r2SCAN run on iron monoaluminide (FeAl) (space group Imma, #74) finished: shear modulus = 78.3 GPa, Young's modulus = 198 GPa, Poisson ratio = 0.26, density = 5.39 g/cm³, hydrostatic bulk modulus = 138 GPa, universal anisotropy index = 2.8; vs experiment: FeAl (B2, Pm-3m): Young's modulus = 261 GPa, bulk modulus = 150 GPa; FeAl (Pm-3m): density = 5.6 g/cm³
r2SCAN run on Ca3Cu4Ge4 (space group Immm, #71) finished: shear modulus = 37.4 GPa, Young's modulus = 96.1 GPa, Poisson ratio = 0.29, density = 5.28 g/cm³, hydrostatic bulk modulus = 73.1 GPa, universal anisotropy index = 0.23